Calculated properties

Task: estimate the r2SCAN result for orthorhombic IrLa2Mg4Rh (Amm2, no. 38).
Answer: ε1 at 633 nm 1.8 and imaginary permittivity ε″ at 633 nm 18

Task: estimate the r²SCAN+U+rVV10 result for orthorhombic BrCl3CrRb2 (Aea2, no. 41).
Answer: electron effective mass m* 2.10 m_0